Simulation summary

* Re2B3 [P63/mmc]: r2SCAN E_f -0.41 eV per atom
* orthorhombic thorium diarsenide [Pnma], (101) facet: r2SCAN surface formation energy 1.09 J m-2
* monoclinic Ba7ZrTa8O16N8 [Pm]: r2SCAN B_0 160 GPa
* Cr3GeN [P-421m]: PBEsol ρ 7.45 g/cm3, decomposition energy (negative if stable) 22 meV per atom, electronic DOS g(E_F) 0.78 per eV per atom
* monoclinic CoZn13 [C2/m]: r2SCAN B_0 103 GPa
* cubic VCr [Pm-3m], (110) facet, spin polarization neglected: r2SCAN electron work function 4.87 eV
* tetragonal TiSn2O4 [P4_2/mbc]: r2SCAN hydrogenic acceptor ionization energy E_A 6.6 meV, effective Bohr radius of a hydrogenic acceptor 19.9 angstrom, hydrogenic donor ionization energy E_D 14.0 meV, donor Bohr radius 10.0 angstrom, effective static dielectric constant seen by a point charge 56.1
* monoclinic scandium pyrosilicate [P2_1/m], (001) facet: r²SCAN+rVV10 ionization potential 8.01 eV
* Mg2GeO4 [Fd-3m]: HSE06 with spin-orbit coupling where it matters, over all directions effective mass of electrons 0.36 m_e
* Li3Al2CrO6 [C2/m]: r2SCAN net magnetic moment μ 0.00 μ_B/atom
* orthorhombic Ca2AsO3N [Pnma]: HSE06 calculated energy gap 4.33 eV
* monoclinic YSiSe3 [P2_1/c], (10-2) facet: r²SCAN+rVV10 surface formation energy 0.54 J m-2